With GGA-PBEsol, we obtain for the B1 InN(001) surface (4.7 Å film) a density of states within about 0.2 eV of the Fermi level of 0.094 states/eV per atom.
With GGA-PBEsol, we obtain for the Ru2NiCu(11-20) surface (space group R-3m) (7.8 Å film) a density of states within about 0.2 eV of the Fermi level of 1.492 states/eV per atom.
With r²SCAN, we obtain for the HfTaNbC3(010) surface (space group Imm2) (6.7 Å film) a density of states within about 0.2 eV of the Fermi level of 0.261 states/eV per atom.
With AM05, we obtain for the (001) surface of bcc Fe (space group Im-3m) (9.8 Å film) a density of states within about 0.2 eV of the Fermi level of 1.178 states/eV per atom, a spin polarisation near the Fermi level of -13.78 % and a largest spin moment on one atom of 3.073 μB.